First-principles data

| formula | case | functional | Cl-C distance at the transition state (a bond that the reaction breaks) [Å] | lower bound on the transition state's imaginary frequency [cm-1] |
|---|---|---|---|---|
| unmodified (-111) face of monoclinic-phase HfO2 | etch step CH3Cl(g) → CH3 (on 1 O) + Cl (on 1 Hf) (CH3Cl breaking its C-Cl bond), periodic surface cell, 1.31 nm² in area | r2SCAN+rVV10 | 2.30 | 529 |